{"formula": "ScRuGe", "sg": "P-62m, no. 189", "xc": "r²SCAN, from the Fermi surface", "direction-averaged plasma frequency [eV]": 2.87}
{"formula": "SrO", "sg": "P63/mmc", "xc": "optB86b-vdW", "D_calc [g/cm3]": 4.25, "energy relative to the most stable decomposition products [meV per atom]": 105, "experimental value": "SrO (rock salt, Fm-3m): density = 5.009 g/cm³ (polycrystal)"}
{"formula": "AlTeBr7", "sg": "P213, no. 198", "xc": "r²SCAN+D4", "formation enthalpy [eV atom⁻¹]": -0.8}
{"formula": "Sr2ZnMoO6", "sg": "I4/m", "xc": "r2SCAN meta-GGA", "D_calc [g/cm3]": 5.79, "energy relative to the most stable decomposition products [meV per atom]": 3, "cohesive energy [eV atom⁻¹]": 5.37}